Simulation summary

Within LDA, Fe6BSi2 in #189 is found to have a net magnetic moment μ of 1.28 μB/atom.

Within HSE06, CoB in P63/mmc (on the lattice of IrB) (remark: doubtful) is found to have a net magnetic moment μ of 0.00 μB/atom.